Simulation summary

| Crystal | Case | Theory | Remark | Core-level Rh 3d5/2 binding energy (from the Fermi level, calibrated to one measured line) [eV] | Core-level Rh 3d5/2 binding-energy shift (relative to the substrate's own line) [eV] |
|---|---|---|---|---|---|
| bare Rh(111) surface | surface Rh atom (bonded to H and 9 Rh; level with the adsorbate-free surface's top heavy atom; one of 6 alike) beside reacted SiH3(NEt2) (split into C4H10NSi (on Rh) and 3 × H (on Rh)), adsorbed at a surface density of 1.01 × 10¹⁴ per cm² | PBEsol ΔSCF on r2SCAN+rVV10 geometries | its lab check passed, but had no case like this; other products may be lower | 306.82 | -0.40 |